At the PBEsol level, Cr₂Rh₃Zn in P4/mmm, no. 123 shows an elastic stiffness coefficient c13 of 204.7 GPa, an elastic stiffness coefficient c33 of 249.3 GPa, an elastic stiffness coefficient c44 of 127.2 GPa, a maximum site-projected spin moment of 2.228 μB and an isotropic Poisson ratio (VRH) of 0.388.

At the PBEsol level, MgZr₂Sn in I4/mmm, no. 139 shows an elastic stiffness coefficient c13 of 71.65 GPa, an elastic stiffness coefficient c33 of 137.4 GPa, an elastic stiffness coefficient c44 of 81.88 GPa, an isotropic Poisson ratio (VRH) of 0.272, a longitudinal wave velocity of the polycrystalline aggregate of 5.039 km s⁻¹ and a shear sound speed (polycrystalline) of 2.821 km s⁻¹.

At the PBEsol level, MgCdZn2S4 in P3m1 shows an elastic stiffness coefficient c13 of 45.41 GPa, an elastic stiffness coefficient c33 of 120.6 GPa, an elastic stiffness coefficient c44 of 19.63 GPa and an isotropic Poisson ratio (VRH) of 0.343.

At the PBEsol level, Mn2Fe2PdNi3 in P4/mmm shows an elastic stiffness coefficient c13 of 166.7 GPa, an elastic stiffness coefficient c33 of 260.3 GPa, an elastic stiffness coefficient c44 of 121.0 GPa, a maximum site-projected spin moment of 3.298 μB, an isotropic Poisson ratio (VRH) of 0.304 and a longitudinal wave velocity of the polycrystalline aggregate of 5.661 km s⁻¹.

At the PBEsol level, NaBaAgSnS₄ in I4̄, no. 82 shows an elastic stiffness coefficient c13 of 26.29 GPa, an elastic stiffness coefficient c33 of 47.20 GPa, an elastic stiffness coefficient c44 of 13.84 GPa and an isotropic Poisson ratio (VRH) of 0.337.

At the PBEsol level, V₂Ru in P3̄m1, no. 164 shows an elastic stiffness coefficient c13 of 159.8 GPa, an elastic stiffness coefficient c33 of 417.2 GPa, an elastic stiffness coefficient c44 of 124.7 GPa, an isotropic Poisson ratio (VRH) of 0.294, a longitudinal wave velocity of the polycrystalline aggregate of 6.930 km s⁻¹ and a shear sound speed (polycrystalline) of 3.742 km s⁻¹.

At the PBEsol level, RuRh₂Pt in P4mm, no. 99 shows an elastic stiffness coefficient c13 of 211.7 GPa, an elastic stiffness coefficient c33 of 468.8 GPa, an elastic stiffness coefficient c44 of 193.2 GPa, an isotropic Poisson ratio (VRH) of 0.263, a longitudinal wave velocity of the polycrystalline aggregate of 5.936 km s⁻¹ and a shear sound speed (polycrystalline) of 3.367 km s⁻¹.

According to PBEsol, Mg2ScZn in P4mm has an elastic stiffness coefficient c13 of 41.88 GPa, an elastic stiffness coefficient c33 of 66.13 GPa, an elastic stiffness coefficient c44 of 50.06 GPa, an isotropic Poisson ratio (VRH) of 0.244, a longitudinal wave velocity of the polycrystalline aggregate of 5.311 km s⁻¹ and a shear sound speed (polycrystalline) of 3.090 km s⁻¹.